DFT results

Within HSE06 on r²SCAN geometries, an In atom (bonded to 5 O; 3.63 Å from the defect) at interstitial H (charge -1; as a hydroxyl; nearest metals Zn at 2.5 Å, Zn at 2.5 Å, Zn at 3.2 Å, Ga at 3.6 Å and In at 3.6 Å) in amorphous InGaZnO4 of low density (4.75 g/cm³) (remark: such values missed their lab check, which had only other elements; a learned potential made the glass; metals trap two of the electrons, and in HSE06 such forms are almost never as stable as charge +1) is found to have a C_Q (e²qQ/h) of ¹¹⁵In of 383 MHz.